Formula; Symmetry; System; Functional; Electron affinity [eV]
PbSeO3; P21/m; sheet, 2 layers; r2SCAN; 2.4
(001) γ-SnF2 surface; -; 8.2 Å thick film; PBEsol; 2.2